DFT results

HoOCl (holmium oxychloride) in R-3m, orbitals: Cl Ho O | r2SCAN+rVV10 (remark: 4f levels left out) | theoretical excess of a free layer's least direct gap over its band gap 0.36 eV | depth of a free layer's highest filled level below the vacuum's 8.35 eV | step in the vacuum level across a free layer 0.00 eV | theoretical excess of a free layer's band gap over the crystal's 0.10 eV | exfoliation energy 13.4 meV/Å²